Simulation summary

formula, case, functional, remark, net Mo loading per cycle at T = 400 °C [atoms/nm²], net Si loading per cycle at T = 400 °C [atoms/nm²]
"thermal ALD of MoSi2 on Mo/Si-terminated tetragonal MoSi2(110) from Mo((CH3)3CN)2(N(CH3)2)2, then Si3H8", "doses: 10 Pa for 2 s then 100 Pa for 10 s, with 5 s purges", a mean-field microkinetic model on RPBE//rev-vdW-DF2 (worse than guessing on published processes), "this model missed its lab check; growth from the precursor alone may be false; the model has no sink for the precursor's carbon, so any that stays limits growth; saturation is unsure, as dense layers rebuild the surface; no growth of MoSi2; that may be false, as this functional puts deposition too far uphill", 0.00, 0.00